DFT results

Crystal  Symmetry  Case  Theory  Remark  Result  lab value
ZrTi2Ta6 intermetallic  C2/m  -  r2SCAN meta-GGA  -  lowest optical phonon frequency at Γ (imaginary shown as negative) 50.31 cm⁻¹  -
Zn2SiSe4  I-42d  -  SevenNet-0 (machine-learned potential)  -  formation energy -0.49 eV/atom  -
KH  Fm-3m  -  GW (G₀W₀@PBE)  -  theoretical band gap 6.09 eV  -
niobium pentoxide  Pmma  -1% biaxial strain in the (001) plane  HSE06 hybrid DFT  -  theoretical band gap 2.76 eV  unstrained Nb2O5 (phase not stated): band gap 3.4 eV (approximate)
SbS2  C2/m  -  MACE-MPA-0+D3(BJ) (machine-learned potential)  -  V/N 24.8 A^3/atom  -
AuCuBi2O2Se2  P-4m2  -  sX-LDA  -  theoretical direct gap Eg,dir 1.206 eV  -
titanium  R-3m  -  LAK  -  average DOS within approximately ±0.2 eV of the Fermi level 0.999 states/eV per atom; average band velocity magnitude at EF 3.060 10⁵ m/s  -
CdHgSeTe  Pmm2  -  DFT-LDA  doubtful: it includes the strain energy of another functional's geometry  formation energy -0.29 eV/atom  -
Li2AgF3  P-3m1  at 4.5 GPa  AM05  doubtful  orientationally averaged effective hole mass (harmonic average) 2.696 m_e  -
CuAs2O6  P-1  -  PBEsol+SOC  -  net magnetization 0.11 Bohr magnetons per atom  -
BeCd5Te6 (beryllium cadmium telluride)  P3m1  +2.4% biaxial strain in the (11-20) plane  DFT (PBEsol)  -  orientationally averaged effective hole mass (harmonic average) 0.190 m_e; E_strain 7.751 meV/atom; average in-plane stress (tensile positive) 1.682 GPa  -
Sb2SeO6  Ccce  -  HSE06 hybrid DFT  -  theoretical band gap 2.50 eV  -
orthorhombic strontium molybdate(IV)  -  +1.6% biaxial strain in the (001) plane  HSE03  -  average DOS within approximately ±0.4 eV of the Fermi level 0.333 states/eV per atom; E_strain 5.937 meV/atom; average in-plane stress (tensile positive) 4.803 GPa  -
2H-YCuO2  -  -2.4% biaxial strain in the (10-10) plane  DFT-LDA  doubtful  orientationally averaged effective hole mass (harmonic average) 1.483 m_e  -
Mn6CoNi3 intermetallic  P4mm  -  SOGGA  doubtful: it includes the strain energy of another functional's geometry  formation energy 0.02 eV/atom  -
IrGe4 (iridium germanide)  P3121  -  rMS-RPBEl  -  theoretical band gap 0.00 eV  -